Simulation summary

PBEsol gives a neutral Se-on-Pb antisite in PbCdSeTe (space group R3m) (28-atom cell) a calculated largest spacing between adjacent energy levels near the Fermi level of 1.120 eV and a calculated E_gap (HOMO-LUMO) of 1.120 eV.